Computed values

crystal & case & functional & remark & intrinsic-atomic-orbital (IAO) charge of Hf (ground state) [e] \\
\hline
(100)-oriented orthorhombic HfO2 on amorphous SiO2 & Hf atom (bonded to 7 O at 2.00 to 2.30 Å; 3.0 Å from the defect's centre; 1.1 Å into the orthorhombic HfO2 from the interface) at interstitial H (charge +1; 1.4 Å into the amorphous SiO2 from the interface) in a stack & DFT-HSE06 & one small model of the interface & 1.62 \\
Hf0.5Zr0.5O2/SiO2/Si(001) & Hf atom (bonded to 5 O at 2.00 to 2.11 Å; 2.1 Å from the defect's centre; 3.8 Å into the amorphous Hf0.5Zr0.5O2 from the SiO2/Hf0.5Zr0.5O2 interface nearest the channel's lower face) at an O vacancy (charge 0; 2.8 Å into the amorphous Hf0.5Zr0.5O2 from the SiO2/Hf0.5Zr0.5O2 interface nearest the channel's lower face) in a stack & DFT-HSE06 & one small model of the interface & 1.33 \\